Calculated properties

an extra Be atom in amorphous Hf41Si11N48, relaxed from the largest voids, mean over sites
functional: PBEsol on r²SCAN geometries
remark: not checked against measurements; a learned potential made the glass
insertion energy relative to bulk Be: 0.21 eV

gas-phase dissociative ionization e⁻ + Ti(vinyl)(NMe2)3 → Ti(vinyl)(NMe2)2⁺ + NMe2 + 2 e⁻
functional: ωB97M-V//ωB97X-D3(BJ)
remark: not checked against measurements
Eth (thermochemical, 0 K): 9.19 eV

m-zirconium oxide, niobium-on-zirconium substitution complexed with a lanthanum-on-zirconium substitution, charge +1, spin 1/2, about C1 symmetry, nucleus: La with 7 O at 2.31 to 2.43 Å, part of the defect, 4.39 Å from the atom with the most spin
functional: HSE06
remark: a lower, rearranged state exists; the isotropic part lacks core polarization
¹³⁹La Fermi contact hyperfine coupling: 117 MHz
¹³⁹La dipolar hyperfine term A_dip (A∥ = A_iso + 2A_dip): 36.8 MHz

vapor-phase conversion of RuH2(PF3)3 and N2O to RuH2(O)(PF3)3 and N2 via oxygen transfer
functional: transition-state theory with Eckart tunneling on PW6B95-D3(BJ)//ωB97X-D3(BJ)
remark: the same calculation in ωB97M-V missed its lab check on rates; needs a change of spin, so may be far slower; a far lower saddle may exist
log10(k∞/cm³ molecule⁻¹ s⁻¹) at 100 °C on the singlet surface: -32.0
log10(k∞/cm³ molecule⁻¹ s⁻¹) at 200 °C on the singlet surface: -28.0
log10(k∞/cm³ molecule⁻¹ s⁻¹) at 300 °C on the singlet surface: -25.3
log10(k∞/cm³ molecule⁻¹ s⁻¹) at 400 °C on the singlet surface: -23.4

H abstraction from HCOOH* to give HCOO* and H* on Mo(321) bearing 1.2 PhEt per nm², 1.67 nm² cell, PhEt: ethylbenzene
functional: harmonic transition-state theory on optB88-vdW//rev-vdW-DF2
remark: the same calculation in rev-vdW-DF2 missed its lab check on clean surfaces' barriers
log10 of the rate constant of the forward reaction in s⁻¹ at 200 °C: 9.3
log10 of the rate constant of the forward reaction in s⁻¹ at 300 °C: 9.9
log10 of the rate constant of the forward reaction in s⁻¹ at 400 °C: 10.4
300 °C reverse rate constant per site at unit coverages, log10(k/s⁻¹): -4.1

bare Ta(110), ordered monolayer of the thiol C11H22S (R-SH → RS* + ½ H2, R = undec-10-enyl), 3.72 molecules per nm², 2 per cell
functional: rev-vdW-DF2
remark: this kind of calculation missed its lab check; such tilts were far too large
tail tilt ⟨θ⟩ from the surface normal: 48 °

α-aluminium oxide [R-3c, #167], hydrogen interstitial complexed with a hafnium-on-aluminum substitution, lowest-energy structure taken separately for each charge
functional: HSE06
remark: the supercell may bias an open shell's anisotropy; not checked against measurements
strain derivative of the defect formation energy, dE_f/dε, for biaxial tension in the (001) plane, q = -1, EF at the VBM: -588 meV/%
strain derivative of the defect formation energy for uniaxial stress along [100] (tensile strain positive), charge state -1, EF at the VBM, minimum over defect orientations: -227 meV/%
max ∂E_form/∂ε for [100] uniaxial stress, tension positive, maximum taken over orientations, charge state q = -1, εF = VBM: -195 meV/%

a Ge vacancy near the interface of SiO2 on relaxed Si0.25Ge0.75(001), 3.3 Å into the Si0.25Ge0.75 from interface 2, at a site bonded to 3 Ge + 1 Si, Fermi level at the VBM of Si0.25Ge0.75, against Ge
functional: r2SCAN
remark: one site in one model; a nearby site is lower; a lower state of another sort isn't counted; not checked against measurements
ΔEf, charge state 0: 3.17 eV
ΔEf, charge state -1: 3.14 eV
ΔEf, charge state -2: 3.56 eV

α-cristobalite SiO2(101) with 2.4 –O–Si(CH₃)₃ and 2.4 OH per nm², recoil ejection of OH from the surface, OH with 1 O-Si bond to the surface given a translational kick straight out along the normal, its O starting 4.38 Å under the highest atom, in a 1.63 nm² cell at 0 K
functional: r2SCAN
remark: not checked against measurements
frozen-fragment dissociation energy for loss of neutral OH: 6.01 eV

gaseous ZnH(CF3), name: hydrido(trifluoromethyl)zinc
functional: binary-encounter-Bethe (BEB) theory on G0W0 levels//ωB97X-D3(BJ)
remark: not checked against measurements
total electron-impact ionization cross section Q_ion(12 eV): 0.0560 Å²
total electron-impact ionization cross section Q_ion(15 eV): 0.402 Å²
total electron-impact ionization cross section Q_ion(20 eV): 1.59 Å²
total electron-impact ionization cross section Q_ion(30 eV): 4.09 Å²
total electron-impact ionization cross section Q_ion(50 eV): 6.75 Å²
total electron-impact ionization cross section Q_ion(70 eV): 7.88 Å²

amorphous gallium zinc oxide with an atomic Ga:Zn ratio of 1:1, Ga atom (bonded to 4 O; 3.79 Å from the defect) at an O vacancy (charge 0; the missing O was bonded to 2 Ga and 1 Zn; nearest metals Ga at 1.6 Å, Zn at 1.7 Å, Ga at 2.8 Å, Zn at 3.0 Å and Ga at 3.2 Å)
functional: r2SCAN
remark: such values missed their lab check; a learned potential made the glass; the sign means little, as η is near 1
⁷¹Ga QCC (C_Q): 13.7 MHz
ηQ: 0.98

amorphous phase of InGaZnO4 (3 K/ps quench), In atom (bonded to 4 O and 1 H; to 6 O without the defect; 1.77 Å from the defect) at an O vacancy holding one H (charge -1; as H on metal; the missing O was bonded to 1 In, 1 Ga and 2 Zn; nearest metals Zn at 1.3 Å, Ga at 1.9 Å, Zn at 1.9 Å, In at 2.6 Å and Ga at 3.2 Å)
functional: HSE06 on r²SCAN geometries
remark: such values missed their lab check, which had only other elements; a learned potential made the glass; it may ionize in a larger cell; metals trap two of the electrons, and in HSE06 such forms are almost never as stable as charge +1
indium-115 quadrupolar coupling C_Q: -412 MHz

(0001)-oriented β-Si3N4 covered by OH and NH species at respective areal densities of 6.0 and 6.0 per nm², etch step (*N)SiF3 + HF(g) + H2O(g) → *NH + H2O(g) + SiF4(g) (HF breaking the last Si-N back bond, with H2O as the proton's relay; once the site has reacted with 2 HF), lateral cell size: 1.50 nm²
functional: RPBE//r²SCAN+rVV10
remark: r2SCAN+rVV10 missed its lab check on barriers; the adsorbed state has already changed a bond; the reference surface relaxed to a lower form; the surface is metastable, as it has a lower form
energy barrier from the adsorbed reactants to the transition state: 1.61 eV

zinc-blende GaAs [F-43m], N on As's site next to interstitial H, net spin 0 μB at charge +1 and 1 μB at charge 0
functional: HSE06
generalised configuration coordinate offset ΔQ between the +1 and 0 charge states: 4.02 amu^½ Å
maximum ionic displacement between the +1 and 0 charge states: 0.44 Å

cubic ruthenium monosilicide [Pm-3m, #221], platinum-on-ruthenium substitution, chemical potentials bounded by the elemental phases or spontaneous vacancy formation, competing compounds not considered
functional: PBEsol on r²SCAN geometries
remark: not checked against measurements; may not be converged with the cell's size
defect formation energy of dissolved Pt, Ru-rich chemical potentials, bulk Pt reference: 0.74 eV
defect formation energy of dissolved Pt, Si-rich chemical potentials, bulk Pt reference: -0.18 eV

intermediate species in the vapor-phase ligand exchange of Mo(CH2CHCH2)4 with BH3 producing MoH(CH2CHCH2)3 and BH2CH2CHCH2, singlet, with both the reactant and the product bonds
functional: ωB97M-V//ωB97X-D3(BJ)
remark: not checked against measurements
enthalpy relative to the separated reactants at 298 K: -76.8 kJ mol⁻¹